Q: What does transition-state theory on rev-vdW-DF2//r2SCAN+rVV10 give for the reaction O-H* + Si2H6 → O-SiH2(SiH3)* + H2 on amorphous HfO$_{2}$ with 6.7×10¹⁴ OH/cm² (1.19 nm² cell, gas at 10 Pa) (remark: this method missed its lab check on sticking probabilities; one patch of a glass that a learned potential made)?
A: The log10 of net reaction events per site per second at 150 °C, disregarding competing reactions is -3.1, the log10 of net reaction events per site per second at 250 °C, disregarding competing reactions is -2.6, the log10 of net reaction events per site per second at 350 °C, disregarding competing reactions is -2.2 and the log10 of net reaction events per site per second at 450 °C, disregarding competing reactions is -1.9.